Calculated properties

compound & space group & system & method & cell length a [angstrom] & cell length c [angstrom] & mean dopant–neighbour distance over the 6 closest atoms [angstrom] & volumetric strain based on volume per atom [%] \\
\hline
Hf2Cr3Si & P63/mmc & Ge_Si defect, 16.7% Ge-doped & r2SCAN & 4.962 & 8.254 & 2.566 & 0.416 \\